Compound & Symmetry & System & Functional & Remark & Result \\
\hline
Li2Tl & Cmcm & r2SCAN structure, axes a < c < b & HSE06 hybrid DFT & - & Fermi velocity averaged over the Fermi surface 10.3 ×10⁵ m/s \\
lone titanium adatom on suspended monolayer 1H-WSe$_{2}$ with one W vacancy and its entire first Se coordination shell of six atoms also vacant & - & - & RPBE on r2SCAN+rVV10 geometries & not checked against measurements; may not be converged; the empty opening is metastable; leaving the opening costs more & penetration barrier through the sheet from the landing site 0.19 eV \\
gaseous Mo(tBu)Cl5 & - & name: (tert-butyl)pentachloromolybdenum & B2GP-PLYP-D3(BJ)//ωB97X-D3(BJ) & not checked against measurements; lacks the spin-orbit correction; the neutral has a lower form & EA (adiabatic, to the rearranged anion) 3.47 eV \\
a free-standing (001) film of 8 cation layers cut from polar orthorhombic (Pca21) ZrO2 & - & polar axis c, bare, faces named by its polarization as cut & HSE06 on r2SCAN+rVV10 geometries & not checked against measurements & energy of the uncleaved crystal above the bulk monoclinic phase (space group P21/c) 62.7 meV per cation \\
combined attack of HF and H$_{3}$O⁺ on a Sn(OH)$_{2}$F-OSn(OH)$_{3}$ cluster representing SnO$_{2}$ with Sn–O bond rupture in aqueous medium & - & 1 M pre-complexed etchant, +3 explicit H2O, new metal-ligand bond forms first & PBE0-D3(BJ)/SMD//B3LYP-D4 & this method missed its lab check; the metal has fewer neighbors than in many solids, so may react far more easily than its film; the metal may hold too few waters; ωB97M-V's barriers on metals are below measured ones; forms with a further bridge, which can be much lower, were left out & overall free-energy barrier ΔG‡ (25 °C, largest climb from the reactants or any earlier minimum) 60.7 kJ mol⁻¹; lg(k/s⁻¹) per bond from Eyring theory at 25 °C and c(preassociated etchant) = 1 mol/L 2.2 \\
α-aluminium oxide & R-3c, #167 & C-on-Al substitution (C$_{Al}$), charge +2, spin 1/2, about C1 symmetry, nucleus: O with 4 Al at 1.88 to 2.04 Å, 2.44 Å from the atom with the most spin & r2SCAN on HSE06 geometries & in a test radical the isotropic part was over 25% off the all-electron value & ¹⁷O hyperfine coupling (A$_{xx}$ + A$_{yy}$ + A$_{zz}$)/3 -30.2 MHz; ¹⁷O axial hyperfine parameter b with A∥ = a + 2b -30.2 MHz \\
SiMe2Cl2 adsorbed on α-quartz SiO2(0001) with 9.7 geminal silanols per nm² & - & coverage 0.70 per nm², intact & HSE06-D3//r2SCAN+rVV10 & the same calculation in r2SCAN+rVV10 missed its lab check & adsorption energy (negative if bound) -0.40 eV \\
gas-phase dissociation SiHMe(OEt)⁻ → SiH(OEt) + CH3⁻ & - & - & ωB97M-V//ωB97X-D3(BJ) & not checked against measurements & E$_{diss}$ at 0 K 3.21 eV \\
non-crystalline InGaZnO$_{4}$ & - & O atom (neighbours Ga at 1.96 Å (which has 4 O), Ga at 2.00 Å (4 O), Ga at 2.02 Å (5 O), In at 2.17 Å (5 O); 2.41 Å from the defect) at an O vacancy (charge +2; the missing O was bonded to 1 In, 2 Ga and 1 Zn; nearest metals In at 2.3 Å, Zn at 2.3 Å, Ga at 2.4 Å, Ga at 2.7 Å and Ga at 2.9 Å), 1 eV smearing, energy calibration from the experimental ZnO peak position & r2SCAN with half a core hole & such values missed their lab check; a learned potential made the glass; includes a lasting rearrangement of the glass & O K-edge absorption onset at a cross section of 0.25 Mb 532.78 eV; normalized first moment of the O K-edge XAS spectrum over 528–548 eV 539.00 eV; oxygen K-edge absorption peak energy (1st of 3 peaks) 535.2 eV; O K-edge XAS peak position (peak 2 of 3) 537.9 eV; energy of the 3rd of 3 peaks in the O K-edge XAS spectrum 544.1 eV \\
pair of neutral Li and Sc atoms in vacuum & - & collision treated classically, repulsive wall only, lowest state found, as a function of relative translational energy & scalar-relativistic ωB97M-V & not checked against measurements & σ$_{m}$ at 100 eV 1.66 Å²; σ$_{m}$ at 300 eV 0.759 Å²; σ$_{m}$ at 1000 eV 0.292 Å²; σ$_{m}$ at 3000 eV 0.0999 Å² \\
C-for-Se substitution in a freestanding 1T-phase HfSe$_{2}$ monolayer & - & - & HSE06 hybrid DFT & a charge is only barely stable & equilibrium charge state at midgap -2 e; highest accessible stable charge state q 2 e; stable charge state, min. -2 e \\
gas-phase ion-pair formation e⁻ + Ru(Me-amd)(CO) → Ru(CO)⁺ + Me-amd⁻ + e⁻ & - & Me-amd: N,N'-dimethylacetamidinato & B2GP-PLYP-D3(BJ)//ωB97X-D3(BJ) & not checked against measurements & 0 K thermochemical limit for the reaction 9.54 eV \\
amorphous indium zinc oxide with an atomic In:Zn ratio of 1:1 & - & O atom (bonded to 4 In; 2.72 Å from the defect) at an O vacancy (charge +2; the missing O was bonded to 4 In; nearest metals In at 2.1 Å, In at 2.3 Å, In at 2.3 Å, In at 2.6 Å and Zn at 3.0 Å) & LAK on r2SCAN geometries & such values missed their lab check; a learned potential made the glass & ¹⁷O quadrupolar coupling constant C_Q 1.96 MHz \\
trinickel silicide & Pm-3m, #221 & Si self-interstitial (Si$_{i}$), (Si-Ni)_Ni dumbbell interstitial, axis roughly ∥ ⟨100⟩ & PBEsol + dilute-defect thermodynamics & not checked against measurements; uses lower magnetic states in which it wasn't relaxed & apparent defect formation energy at 300 °C, stoichiometric composition 4.44 eV; effective formation energy at 300 °C with 0.2 at.% excess Ni 5.33 eV; effective formation energy at 300 °C with 0.2 at.% excess Si 3.55 eV \\
the reaction MoO2(CH3)Cl* + H* → MoO2Cl* + CH4* on Mo(111) & - & - & r2SCAN+rVV10//rev-vdW-DF2 & the same calculation in rev-vdW-DF2 missed its lab check & reaction barrier referenced to the separately adsorbed reactants 1.01 eV \\
gas-phase dissociation InMe(SiH3)⁻ → In(SiH3)⁻ + CH3 & - & - & ωB97M-V//ωB97X-D3(BJ) & not checked against measurements & E$_{diss}$ at 0 K 2.20 eV \\
β-ZrF$_{4}$(100) + 1 ZrF$_{4}$ unit & - & reaction Zr(hfac)* + F* + Hhfac(g) → Zr(hfac)2* + HF(g) at the added Zr atom (originally bonded to 6 F), surface unit cell of 1.54 nm² & HSE06-D3(BJ)//r2SCAN+rVV10 & not checked against measurements & energy change on ligand uptake -0.32 eV \\
CH$_{3}$N(CH$_{3}$)NH* → N(CH$_{3}$)$_{2}$* + NH* on the N-terminated ε-TaN(10-11) surface & - & - & harmonic transition-state theory on r2SCAN+rVV10//rev-vdW-DF2 & the same calculation in rev-vdW-DF2 missed its lab check on barriers & lg(k$_{fwd}$/s⁻¹) at 200 °C 10.2; lg(k$_{fwd}$/s⁻¹) at 300 °C 10.9; lg(k$_{fwd}$/s⁻¹) at 400 °C 11.3; log10 of the site-normalized backward rate constant in s⁻¹ at unit coverages, 300 °C -13.3 \\
rock salt magnesia & - & Ag-on-Mg substitution (Ag$_{Mg}$), most stable configuration of each charge state & r2SCAN meta-GGA & not checked against measurements & V$_{rel}$ (q = 0) 8.0 Å³ \\
substrate-free Hf$_{0.5}$Zr$_{0.5}$O$_{2}$ film 6 cation layers thick, cut parallel to the (110) plane of the tetragonal P42/nmc crystal & - & 3 H$_{2}$O adsorbed on each side of the slab per 26 Å² cell, Hf and Zr on alternating planes, indexed to a 3.6 × 3.6 × 5.2 Å bulk cell & r2SCAN on r2SCAN+rVV10 geometries & not checked against measurements & energy measured from the monoclinic (P21/c) bulk and a reservoir of free H$_{2}$O at 0 K -48.4 meV per cation; energy of the uncleaved crystal above the bulk monoclinic phase (space group P21/c) 114.1 meV per cation \\
gas-phase reaction Pt(MeCp)Me3 + H2 → PtHMe3 + MeCpH & - & - & r2SCAN-D4//PBE0-D3(BJ) & not checked against measurements; a species has a lower, rearranged form & heat of reaction at 298 K (ΔH, negative if exothermic) 158.5 kJ mol⁻¹ \\
4-atom Mo cluster on hydroxylated monoclinic HfO2(-111), with 2.3 terminal OH and 2.3 bridging OH per nm² & - & most favorable adsorption geometry found, cluster unreacted with the surface & r2SCAN+rVV10 & this method missed its lab check; rests on an intact structure that is metastable against reacting with the surface & E$_{b}$ = [n E$_{adatom}$/slab − E$_{cluster}$/slab − (n − 1) E$_{slab}$]/n 1.90 eV; per-atom energy with the bulk metal as zero 2.76 eV; average binding energy per atom of the supported cluster, free-atom reference (positive = bound) 3.22 eV; fragmentation energy into adsorbed clusters of 2 and 2 atoms 2.83 eV \\
4H-SiC(0001), with one H on each top Si atom, after adsorbing 2.0 HCl per nm² & - & removal of one surface atom as SiH3(g), surface unit cell of 0.98 nm² & rev-vdW-DF2//r2SCAN+rVV10 & not checked against measurements; a rebuilt layer, which a real surface needn't reach; an upper bound; on the hexagonally stacked one of this polytype's two terraces & removal energy of the most easily removed site found, with surface species providing any ligands 3.27 eV \\
wurtzite aluminum nitride & - & Pd$_{i}$ diffusion, path: the lowest for long-range travel within one plane, charge 0 & r2SCAN meta-GGA & not checked against measurements & migration energy 1.12 eV; activation volume for migration (positive when the barrier increases with pressure) 3.2 Å³; ∂E$_{m}$/∂ε$_{biax}$ in the (001) plane, tensile strain positive -15 meV/%; minimum strain derivative of the migration barrier over orientations, uniaxial stress along [100] (tensile strain positive) -13 meV/%; highest change in migration barrier per unit tensile strain over all orientations, uniaxial stress along [100] -2 meV/% \\